DFT results

* Mg4ZnS5 in R3m, on the lattice of Mg4ZnSe5: r2SCAN meta-GGA ε<sub>s</sub> 8.7